First-principles data

Within EAM (force field), Ta3Au2 in I4/mmm, no. 139 (remark: doubtful: it relaxed to a cell whose proportions differ from the given one's by over 8%) is found to have a volume of 18.2 Å^3/atom. Within PET-OMAD-S (machine-learned potential), KTlI2 in C2/m, no. 12 is found to have a volume of 41.9 Å^3/atom. Within DFT (PBEsol), HfNb5B4 in P4/m, no. 83 is found to have a volume of 12.7 Å^3/atom. ScTe3 in P21/m was studied in rev-vdW-DF2, where its volume equals 28.0 Å^3/atom.